- orthorhombic Y₂P₄O₁₃ in C222₁, (110) surface, O (out of YPO₂) termination above O, YPO (out of YPO₂) and O: DFT-r2SCAN filled surface-state level above Ev 1.17 eV, mean of the two principal surface stresses (tension positive) 0.6 N/m
- cubic barium iron tantalate in Fm-3m, (100) surface, half a plane of Ba₂O₂ termination above FeTaO₄: r2SCAN+U filled surface-state level above Ev 0.19 eV, mean of the two principal surface stresses (tension positive) 2.8 N/m